## ordered Ga<sub>0.2</sub>Al<sub>0.8</sub>P (Imm2)
LDA results
formation enthalpy: -0.59 eV/atom

## Li<sub>3</sub>Cu<sub>3</sub>PAs (P3m1)
PET-OMat-S (machine-learned potential) results
formation enthalpy: -0.36 eV/atom

## TiPbSe2Te2, sheet
MACE-MPA-0 (machine-learned potential) results
formation enthalpy: -0.51 eV/atom

## GaVO<sub>4</sub> (Cmmm)
PBEsol results
formation enthalpy: -2.13 eV/atom

## Sc2S2Se (I-4m2)
SevenNet-0 (machine-learned potential) results
formation enthalpy: -1.65 eV/atom

## Bi2RuAlO6 (P4/mmm)
PBEsol results
formation enthalpy: -1.47 eV/atom

## CuIn (P4/mmm), P4/mmm starting geometry
PBEsol results
formation enthalpy: 0.11 eV/atom

## ordered Ge<sub>0.75</sub>Si<sub>0.25</sub> (P3m1)
PBEsol results
formation enthalpy: 0.02 eV/atom

## Zr<sub>2</sub>Ni<sub>3</sub>Ge<sub>2</sub>Si<sub>2</sub> (Cmce)
PBE results
formation enthalpy: -0.67 eV/atom

## HfWN (P31m)
r2SCAN results
formation enthalpy: -0.87 eV/atom

## CoNi7SiGe7 (Cm)
PBEsol results
formation enthalpy: -0.40 eV/atom

## BaSnZr<sub>2</sub>O<sub>6</sub> (P4/mmm)
PBE results
remark: doubtful: it includes the strain energy of another functional's geometry
formation enthalpy: -2.79 eV/atom

## ZnInAlS<sub>4</sub> (I-4)
LDA results
formation enthalpy: -0.92 eV/atom

## Mn4Co4CN (P4/mmm)
PBEsol results
formation enthalpy: 0.00 eV/atom

## HfW<sub>3</sub>C<sub>2</sub> (P6<sub>3</sub>/mmc)
PET-OMAD-S (machine-learned potential) results
formation enthalpy: 0.07 eV/atom

## RbLiFBr (R3m)
SevenNet-l3i5+D3(BJ) (machine-learned potential) results
formation enthalpy: -2.20 eV/atom

## CoSi (Fm-3m)
SevenNet-l3i5 (machine-learned potential) results
formation enthalpy: 0.06 eV/atom
experimental value: CoSi (FeSi type, P213): formation enthalpy -24 kcal/mol

## Mo<sub>4</sub>S<sub>3</sub>Se<sub>4</sub>Te (Cm)
LDA results
remark: doubtful: it includes the strain energy of another functional's geometry
formation enthalpy: -0.84 eV/atom

## InAgO (P4/mmm)
PBE results
formation enthalpy: -0.24 eV/atom

## ordered AlP<sub>0.5</sub>Sb<sub>0.5</sub> (R3m)
PET-OMat-S (machine-learned potential) results
formation enthalpy: -0.31 eV/atom

## RePtNiGa (F-43m)
MACE-MPA-0 (machine-learned potential) results
remark: not the ground state
formation enthalpy: 0.13 eV/atom

## SiC (P63/mmc)
PBEsol results
remark: doubtful: it includes the strain energy of another functional's geometry
formation enthalpy: 0.43 eV/atom
experimental value: SiC (phase not stated): formation enthalpy -65.3 kJ/mol (298 K, marked uncertain)

## Ni<sub>2</sub>Si (Fm-3m)
PBE results
formation enthalpy: -0.40 eV/atom
experimental value: Ni2Si (anti-PbCl2 type, low-temperature form, Pnma): formation enthalpy -132 kJ/mol (298 K)

## MnFePtNi<sub>9</sub> (P3m1)
PBE results
remark: doubtful: it includes the strain energy of another functional's geometry
formation enthalpy: -0.07 eV/atom

## InGa<sub>2</sub>AlP<sub>4</sub> (Pm)
PET-OMat-S (machine-learned potential) results
formation enthalpy: -0.40 eV/atom

## AgSiF6 (P-1)
WC results
formation enthalpy: -2.45 eV/atom

## Hf<sub>2</sub>Li (I4/mmm)
PBEsol results
formation enthalpy: 0.16 eV/atom

## HfZrSi<sub>2</sub>O<sub>8</sub> (I-4m2)
SevenNet-l3i5 (machine-learned potential) results
formation enthalpy: -3.14 eV/atom

## NbReMo<sub>2</sub>S<sub>8</sub> (P-6m2)
rVV10 results
formation enthalpy: -0.85 eV/atom

## B<sub>3</sub>N<sub>2</sub>P (Amm2)
r²SCAN+D3(BJ) results
remark: doubtful
formation enthalpy: -0.33 eV/atom

## HfZr<sub>4</sub>CN<sub>4</sub> (R-3m)
LDA results
formation enthalpy: -1.96 eV/atom

## SnGeSi<sub>4</sub> (Cm)
MACE-MPA-0 (machine-learned potential) results
formation enthalpy: 0.15 eV/atom